DFT results

La2Pt2In (Cmmm)
functional: r²SCAN
plasma frequency ω_p: 3.55 eV
rms electron group velocity at E_F: 4.49 ×10⁵ m/s
figure of merit ρ_0λ: 19.6 ×10⁻¹⁶ Ω m²
ω_p,min: 3.12 eV
maximum Drude plasma frequency: 4.07 eV
ρλ product along the best axis: 16.1 ×10⁻¹⁶ Ω m²

Y3Ni2Sn4 (#12)
functional: r²SCAN
lightness (L*): 74
a* (CIELAB colour): -2
b* coordinate in CIELAB colour space: -1
CIELAB chroma: 2

Ti4AgIn3 (I4/mmm)
functional: r²SCAN
lightness (L*): 76
a* (CIELAB colour): 1
b* coordinate in CIELAB colour space: 2
CIELAB chroma: 2

CaPtAs (#109)
functional: r²SCAN
lightness (L*): 71
a* (CIELAB colour): 4
b* coordinate in CIELAB colour space: 6
CIELAB chroma: 7

Zn3Ni4Sb2O12 (#15)
functional: r²SCAN+U
maximum integrated spin magnetization within an atomic sphere: 1.68 μ_B
avg. spin splitting (VBM − 1 eV to VBM): 0.048 eV
mean spin splitting ⟨ΔE_s⟩ of the empty bands (lowest 1 eV): 0.00 eV
relative energy of the lowest-lying non-altermagnetic spin structure (lowest altermagnet taken as zero): -0.3 meV per magnetic atom

Cu8As (#139)
functional: r²SCAN
lightness (L*): 83
a* (CIELAB colour): 5
b* coordinate in CIELAB colour space: 3
CIELAB chroma: 5

Y5Sb4P (I4/mmm)
functional: r²SCAN+rVV10
mean Bader basin volume V_Bader of Y: 16.5 Å3
mean Bader basin volume V_Bader of Sb: 41.1 Å3
mean Bader basin volume V_Bader of P: 35.5 Å3

BiSF (#186)
functional: r²SCAN
effective mass of conduction electrons within the a–b plane: 0.40 m_0
electron effective mass along the c axis: 3.9 m_0